Ni2LaSi in No. 166 by vdW-DF2 → ΔE_f -0.58 eV atom⁻¹
hexagonal LiO in P63/mmc, +1.6% biaxial strain in the (10-10) plane by PBEsol → frequency of the lowest Γ-point optical mode (negative values denote imaginary frequencies) 114.9 cm-1
RbScTe2 in P63/mmc, +1.6% biaxial strain in the (0001) plane by PET-OMAD-S (machine-learned potential) → energy difference ΔE with respect to the unstrained lattice 2.954 meV/atom, average in-plane stress (σ_xx + σ_yy)/2 (tensile > 0) 0.884 GPa
GaIn2AlO6 in No. 187 by PBEsol → ΔE_f -2.06 eV atom⁻¹